First-principles data

Formula  Space group  Theory  Shear modulus (Hill average) [GPa]  Young's modulus (Hill average) [GPa]  Elastic constant C11 [GPa]  Elastic constant C12 [GPa]  Elastic constant C13 [GPa]  Elastic constant C33 [GPa]
tetragonal Ni6SiS2  #107  PET-OMat-S (machine-learned potential)  61.24  161.7  209.1  119.8  113.2  235.9